First-principles data

The reaction C4H9S* → C4H9* + S* at a full inhibitor layer of butanethiol (bound by BuSH → C4H9S* + ½ H2; 5.9 per nm²) on Cu(100) (clean surface) (lateral cell area: 1.01 nm²) was studied in optB88-vdW//r2SCAN+rVV10 (remark: r2SCAN+rVV10 missed its lab check on layers' densities and losses), where its activation energy E_a equals 0.89 eV.
Within transition-state theory on r2SCAN+rVV10, the reaction O-[C6H12BO2]* + MoO2Cl2 → O-MoO2Cl* + [C6H12BO2]Cl at a full inhibitor layer of pinacolborane (bound by HBpin + H* → BC6H12O2* + H2; 2.7 per nm²) on amorphous Al2O3 with 7.2 OH per nm² (1.11 nm² cell, gas at 10 Pa) (remark: not checked against measurements; an unconfirmed saddle; one patch of a glass that a learned potential made; the slab has a lower form; with estimated vibrations) is found to have a base-10 logarithm of the per-site net rate in s⁻¹ at 250 °C, assuming no competing reactions of -4.0, a base-10 logarithm of the per-site net rate in s⁻¹ at 400 °C, assuming no competing reactions of -3.3 and a base-10 logarithm of the per-site net rate in s⁻¹ at 550 °C, assuming no competing reactions of -2.9.
Within transition-state theory on optB88-vdW//r2SCAN+rVV10, the reaction [C6H6N]* + MoO2Cl2 → Cl* + [C6H6N]MoO2Cl at a full inhibitor layer of aniline (bound by aniline → C6H6N* + ½ H2; 3.9 per nm²), less one molecule per cell, on (110) face of molybdenum with a half monolayer of atomic oxygen adsorbed in threefold hollow positions (2×1 periodicity) (1.82 nm² surface unit cell, gas-phase pressure of 10 Pa) (remark: not checked against measurements; a lower path may exist; from a constrained structure, not a true saddle; the top may be a constrained point on the way into the layer; with estimated vibrations) is found to have a base-10 logarithm of the per-site net rate in s⁻¹ at 250 °C, assuming no competing reactions of -3.5, a base-10 logarithm of the per-site net rate in s⁻¹ at 400 °C, assuming no competing reactions of 0.8 and a base-10 logarithm of the per-site net rate in s⁻¹ at 550 °C, assuming no competing reactions of 1.2.
Mo(CO)6 adsorbed on a full inhibitor layer of pivalic acid (bound by tBuCOOH → C5H9O2* + ½ H2; 3.9 per nm²) on bare TiN(100) slab (1.78 nm² surface unit cell, gas-phase pressure of 10 Pa) was studied in transition-state theory on optB88-vdW//r2SCAN+rVV10 (remark: not checked against measurements; its electronic state is in doubt; the reference layer relaxed to a lower form; with estimated vibrations), where its log10 θ_eq of the intact molecule at 250 °C, neglecting reactions equals -8.3.
Within HSE06-D3(BJ)//r2SCAN+rVV10, the reaction O-H* + MoCl5 → O-MoCl4* + HCl at a full inhibitor layer of (dimethylamino)dimethyl(3,3,3-trifluoropropyl)silane (bound by SiMe2(C2H4CF3)(NMe2) + H* → SiC5H10F3* + C2H7N; 2.1 per nm²), less one molecule per cell, on a-SiO2 slab with 4.1 surface OH per nm² (lateral cell area: 1.45 nm²) (remark: not checked against measurements; one patch of a glass that a learned potential made; the slab has a lower form) is found to have an apparent activation energy relative to the separated reactants of -0.09 eV, an activation barrier relative to the adsorbed state of 0.87 eV, an inhibitor-induced shift in transition-state energy (inhibited minus uninhibited surface, each at its best site) of 0.41 eV, a reaction energy before product desorption, relative to the separated reactants of -0.55 eV and a ΔE_r for non-interacting reactants going to non-interacting products of -0.58 eV.
Within r2SCAN+rVV10, the reaction [C6H17N2Si]* + HfCp2Me2 → Me* + [C6H17N2Si]Hf(C5H5)2Me* (HfCp2Me2 = bis(cyclopentadienyl)dimethylhafnium) at a full inhibitor layer of bis(dimethylamino)dimethylsilane (bound by SiMe2(NMe2)2 → SiC6H17N2* + ½ H2; 1.9 per nm²) on Ru(0001) (clean surface) (lateral cell area: 1.57 nm²) (remark: not checked against measurements; an unconfirmed saddle) is found to have an apparent activation energy relative to the separated reactants of 1.69 eV and an activation barrier relative to the adsorbed state of 2.38 eV.
The reaction [C2H5O]* + HfI4 → I* + [C2H5O]HfI3 at a full inhibitor layer of ethanol (bound by EtOH → C2H5O* + ½ H2; 6.7 per nm²), less one molecule per cell, on W(110) (clean surface) (1.48 nm² surface unit cell, gas-phase pressure of 10 Pa) was studied in transition-state theory on optB88-vdW//r2SCAN+rVV10 (remark: not checked against measurements; from a constrained structure, not a true saddle; the reference layer relaxed to a lower form; the top may be a constrained point on the way into the layer; with estimated vibrations), where its lg(k/s⁻¹) for the reaction starting from the adsorbed state, 250 °C equals -8.0.
The reaction C2H6ClOSi* + H* → C2H7ClOSi at a full inhibitor layer of dichlorodimethylsilane (bound by SiMe2Cl2 + H* → SiC2H6Cl* + HCl; 3.3 per nm²) on a-HfO2 slab with 6.7 surface OH per nm² (lateral cell area: 1.19 nm²) was studied in transition-state theory on HSE06-D3(BJ)//r2SCAN+rVV10 (remark: r2SCAN+rVV10 missed its lab check on layers' densities and losses; one patch of a glass that a learned potential made; the saddle may be that of another motion), where its Arrhenius E_a,fwd at 250 °C equals 0.78 eV, its log10 of the forward rate coefficient in s⁻¹ at 250 °C equals 6.4 and its log10 of the reverse rate constant in s⁻¹ at 250 °C equals 11.3.
Within optB88-vdW//r2SCAN+rVV10, the reaction Ru(EtCp)2 → C14H17Ru* + H* (by C-H scission; Ru(EtCp)2 = bis(ethylcyclopentadienyl)ruthenium) on bare Ta(110) (1.23 nm² cell) (remark: r2SCAN+rVV10 missed its lab check on barriers) is found to have an apparent activation energy relative to the separated reactants of -2.75 eV.
The reaction Si-H* + Hf(MeCp)2Me(OMe) → Si-Hf(MeCp)2(OMe)* + CH4 (Hf(MeCp)2Me(OMe) = methoxo(methyl)bis(methylcyclopentadienyl)hafnium) on Si(100)-2×1 fully covered by H–Si–Si–NH2 dimers with the same orientation along the row (lateral cell area: 1.18 nm²) was studied in optB88-vdW//r2SCAN+rVV10 (remark: r2SCAN+rVV10 missed its lab check on barriers; crowded by its periodic images), where its activation barrier relative to the adsorbed state equals 1.62 eV.
Within r2SCAN+rVV10, MoF6 adsorbed on bare NiSi(010), in the setting Pnma, whose b is the shortest axis (1.13 nm² cell) (remark: not checked against measurements; a lower, reacted state exists; the adsorbed molecule has a nearly broken bond; the slab has a lower form) is found to have an energy of molecular adsorption, with negative values meaning bound of -3.54 eV.
Within transition-state theory on rev-vdW-DF2//r2SCAN+rVV10, the reaction MoO2Cl2 → MoOCl2* + O* at a full inhibitor layer of butanethiol (bound by BuSH → C4H9S* + ½ H2; 6.5 per nm²) on bare NiAl(110) (0.92 nm² cell, gas at 10 Pa) (remark: not checked against measurements; from a constrained structure, not a true saddle; includes a rearrangement of the surface; the inhibitors move aside, over an unknown barrier; the product can fall back, so it assumes a further step that takes 1 s; the top may be a constrained point on the way into the layer; with estimated vibrations) is found to have a base-10 logarithm of the per-site net rate in s⁻¹ at 250 °C, assuming no competing reactions of -15.4, a base-10 logarithm of the per-site net rate in s⁻¹ at 400 °C, assuming no competing reactions of -14.9 and a base-10 logarithm of the per-site net rate in s⁻¹ at 550 °C, assuming no competing reactions of -14.7.
The reaction Ru(acac)2(CO)2 → Ru(acac)2(CO)* + CO* (Ru(acac)2(CO)2 = bis(acetylacetonato)dicarbonylruthenium) on Pt(111) (clean surface) (lateral cell area: 1.67 nm²) was studied in RPBE//r2SCAN+rVV10 (remark: r2SCAN+rVV10 missed its lab check on barriers; the adsorbed molecule has a nearly broken bond), where its activation barrier relative to the adsorbed state equals 0.81 eV.
Within transition-state theory on r2SCAN+rVV10, the reaction Hf(NMe2)4 → Hf(NMe2)3* + NMe2* (Hf(NMe2)4 = tetrakis(dimethylamido)hafnium) at a full inhibitor layer of aniline (bound by aniline → C6H6N* + H*; 3.6 per nm²) on clean CoSi2(111) whose top three atomic planes are Si, Co and Si, in that order (1.10 nm² surface unit cell, gas-phase pressure of 10 Pa) (remark: not checked against measurements; a surface atom is drawn up, over an unknown barrier; from a constrained structure, not a true saddle; with estimated vibrations) is found to have an Arrhenius activation energy of the surface reaction starting from the adsorbed state at 250 °C of 3.43 eV, a base-10 logarithm of the Arrhenius A factor for reaction from the adsorbed precursor state in s⁻¹ at 250 °C of 7.4, a lg(k/s⁻¹) for the reaction starting from the adsorbed state, 250 °C of -25.6 and a log10 of the reaction probability per surface collision at 250 °C of -38.5.
Within transition-state theory on HSE06-D3(BJ)//r2SCAN+rVV10, the reaction MoO2(acac)* + H2 → (MoO2(acac)·H2)* (with its H-H bond parted) on amorphous TiO2 (4.1 OH per nm²) after chemisorption of MoO2(acac)2 as O-MoO2(acac)* at O-H* sites with release of acetylacetone (Hacac) (1.46 nm² surface unit cell, gas-phase pressure of 10 Pa) (remark: not checked against measurements; one patch of a glass that a learned potential made; the precursor's own reaction is doubtful; with estimated vibrations) is found to have a lg(k/s⁻¹) for the reaction starting from the adsorbed state, 250 °C of -8.0.
The reaction MoCl5 → MoCl4* + Cl* at a full inhibitor layer of aniline (bound by aniline + OH* → C6H6N* + H2O; 4.9 per nm²) on hydroxylated wurtzite ZnO(0001), with 5.6 bridging OH per nm² (1.44 nm² cell) was studied in HSE06-D3(BJ)//r2SCAN+rVV10 (remark: not checked against measurements; a structure isn't fully relaxed; from a constrained structure, not a true saddle; the adsorbed precursor is ionized, so this holds only at about one per cell; the polar slab has an unscreened field), where its activation barrier relative to the adsorbed state equals 7.35 eV.
Within transition-state theory on rev-vdW-DF2//r2SCAN+rVV10, tetrakis(dimethylamido)hafnium adsorbed on a full inhibitor layer of pyridine (bound by pyridine → C5H4N* + H*; 2.0 per nm²), less one molecule per cell, on Mo native oxide, modeled as a-MoO3 with 4.1 OH/nm² (lateral cell area: 1.46 nm²) (remark: not checked against measurements; one patch of a glass that a learned potential made; with estimated vibrations) is found to have a decadic logarithm of the molecular desorption rate constant in s⁻¹ at 250 °C of 11.3.
Within rev-vdW-DF2//r2SCAN+rVV10, the reaction Ge-H* + Ru(tmm)(CO)3 → Ge-Ru(CO)3(tmm·H)* (Ru(tmm)(CO)3 = tricarbonyl(trimethylenemethane)ruthenium) on Si0.5Ge0.5(100) with OH on the Si end and H on the Ge end of each dimer, placed on alternate sides of the row (lateral cell area: 1.22 nm²) (remark: not checked against measurements; one random arrangement of the alloy) is found to have a reaction energy before product desorption, relative to the separated reactants of -0.90 eV.
Within optB88-vdW//r2SCAN+rVV10, MoO2Cl2 adsorbed on a full inhibitor layer of aniline (bound by aniline → C6H6N* + H*; 4.5 per nm²), less one molecule per cell, on clean C54-TiSi2(001) (lateral cell area: 1.57 nm²) (remark: not checked against measurements; a ligand has nearly transferred in the adsorbed state; includes a rearrangement of the surface; the slab has a lower form) is found to have an energy of molecular adsorption, with negative values meaning bound of -2.45 eV.
Within transition-state theory on ωB97M-V//r2SCAN+rVV10, the reaction O-H* + MoO2Cl2 → O-MoOCl2(OH)* on (0001) facet of hexagonal La2O3 bearing 10.0 hydroxyl (OH) groups per square nanometer (1.20 nm² surface unit cell, gas-phase pressure of 10 Pa) (remark: r2SCAN+rVV10 missed its lab check on sticking probabilities; a higher saddle may lie on the way; includes a surface proton's move; other bonds change too; the product can fall back, so it assumes a further step that takes 1 s; the saddle may be that of another motion; the slab has a lower form; the surface has many forms, and lower ones may exist; with estimated vibrations) is found to have a base-10 logarithm of the per-site net rate in s⁻¹ at 150 °C, assuming no competing reactions of -8.8, a base-10 logarithm of the per-site net rate in s⁻¹ at 250 °C, assuming no competing reactions of -7.1, a base-10 logarithm of the per-site net rate in s⁻¹ at 350 °C, assuming no competing reactions of -5.9 and a base-10 logarithm of the per-site net rate in s⁻¹ at 450 °C, assuming no competing reactions of -5.0.
Within rev-vdW-DF2//r2SCAN+rVV10, the reaction [C2H6N]* + HfCl4 → Cl* + [C2H6N]HfCl3 at a full inhibitor layer of bis(dimethylamino)dimethylsilane (bound by SiMe2(NMe2)2 → SiC4H12N* + C2H6N*; 1.3 per nm²) on distorted bare cubic TaN(100) surface (lateral cell area: 1.54 nm²) (remark: not checked against measurements; from a constrained structure, not a true saddle; its electronic state is in doubt; the ideal slab's distortion is peculiar to this cell; the true top may be higher) is found to have an apparent activation energy relative to the separated reactants of -0.18 eV and an activation barrier relative to the adsorbed state of 1.13 eV.
The reaction N-H* + Mn(iPr-amd)2 → N-Mn(iPr-amd)* + HiPr-amd (Mn(iPr-amd)2 = bis(N,N'-diisopropylacetamidinato)manganese) on amorphous Si3N4 with 4.3×10¹⁴ cm⁻² NH2 and 4.3×10¹⁴ cm⁻² NH (lateral cell area: 2.33 nm²) was studied in HSE06-D3(BJ)//r2SCAN+rVV10 (remark: r2SCAN+rVV10 missed its lab check on barriers; a higher saddle may lie on the way; its edge-sharing tetrahedra may be unusually reactive; one patch of a glass that a learned potential made; the adsorbed molecule has a nearly broken bond; the slab has a lower form), where its activation barrier relative to the adsorbed state equals 0.22 eV.
Within transition-state theory on rev-vdW-DF2//r2SCAN+rVV10 (no better than guessing on published processes), the initial uptake of tetrakis(tert-butoxo)hafnium with no inhibitor on Ru(0001) with 0.25 ML O in hcp hollows (2×2) versus amorphous HfO2 with 6.7 OH per nm² (precursor partial pressure 10 Pa) (remark: this method missed its lab check on sticking probabilities; first steps on ideal surfaces, not a film's selectivity; one patch of a glass that a learned potential made; the limits are for a further step that takes 1 s or no time; this approach missed its lab check on selectivity; uptake on O-covered Ru may be too high) is found to have a lower bound on log10[r(O/Ru)/r(HfO2)] at 350 °C of -2.2 and an upper bound of log₁₀(r_A/r_B) with A = O-covered Ru and B = HfO2 at 350 °C of -0.6.